TiAgB (0001) surface [P-3m1], slab: large | the study of adsorption in BEEF-vdW (on RPBE's structures) | Bayesian error estimate for the CO adsorption energy (BEEF-vdW): 0.14 eV
Mg11Zn4InS16 [I4/mmm] | DFT-r2SCAN | crystal density: 3.42 g cm⁻³ | E_compound − E_competing phases: 108 meV per atom | atomisation energy per atom: 3.66 eV/atom | density of states at the Fermi level: 0.07 per eV per atom